| Crystal | System | Functional | Remark | Mean static permittivity (at fixed strain) | Static permittivity normal to the film (at fixed strain) | Mean optical permittivity | Static permittivity along the long axis a (at fixed strain) | Static permittivity along b (at fixed strain) | Static permittivity along the polar axis c (at fixed strain) |
|---|---|---|---|---|---|---|---|---|---|
| Ge-alloyed polar Pca2₁ Hf0.5Zr0.5O2 with Ge on 6.25% of cation sites | film orientation (111), -1% biaxial strain, Hf15Zr15Ge2O64 simulation cell, one quasi-random structure | r2SCAN+rVV10 | not checked against measurements | 23.7 | 25.5 | 4.85 | 19.1 | 25.5 | 26.4 |